Simulation summary

amorphous multicomponent oxide with In, Ga and Zn cations in a mole ratio of 3:1:2, O atom (bonded to 3 In and 1 Zn; 3.42 Å from the defect) at an O vacancy (charge +2; the missing O was bonded to 2 In and 1 Ga; nearest metals In at 2.2 Å, In at 2.5 Å, Ga at 3.0 Å, Ga at 3.1 Å and In at 3.3 Å) by r2SCAN (remark: such values missed their lab check; a learned potential made the glass; includes a lasting rearrangement of the glass; the sign means little, as η is near 1) → quadrupole coupling C_Q of ¹⁷O 1.73 MHz, field-gradient asymmetry η 0.90
amorphous In-Ga-Zn oxide (In:Ga:Zn = 5:1:6), O atom (bonded to 1 In and 3 Zn; 2.79 Å from the defect) at an O vacancy holding one H (charge -1; as H on metal; the missing O was bonded to 1 In, 1 Ga and 2 Zn; nearest metals Zn at 1.9 Å, Ga at 1.9 Å, In at 2.2 Å, Zn at 2.3 Å and Zn at 3.4 Å) by HSE06 on r²SCAN geometries (remark: such values missed their lab check; a learned potential made the glass; it may ionize in a larger cell; metals trap two of the electrons, and in HSE06 such forms are almost never as stable as charge +1) → quadrupole coupling C_Q of ¹⁷O -1.07 MHz
a-In-Zn-O (cation ratio In:Zn = 2:1), O atom (bonded to 3 In; 3.81 Å from the defect) at an O vacancy (charge +2; the missing O was bonded to 3 In; nearest metals In at 2.2 Å, In at 2.4 Å, In at 2.6 Å, In at 3.2 Å and Zn at 3.3 Å) by HSE06 on r²SCAN geometries (remark: such values missed their lab check; a learned potential made the glass) → quadrupole coupling C_Q of ¹⁷O 5.67 MHz
amorphous In-Ga-Zn oxide (In:Ga:Zn = 5:1:3), O atom (bonded to 1 In, 1 Ga and 1 Zn; 3.22 Å from the defect) at an O vacancy (charge +2; the missing O was bonded to 2 In, 1 Ga and 1 Zn; nearest metals In at 2.3 Å, In at 2.3 Å, Zn at 2.5 Å, Ga at 2.9 Å and In at 3.3 Å) by LAK on r²SCAN geometries (remark: such values missed their lab check; a learned potential made the glass; the structure isn't a minimum in HSE06; includes a lasting rearrangement of the glass) → quadrupole coupling C_Q of ¹⁷O 5.33 MHz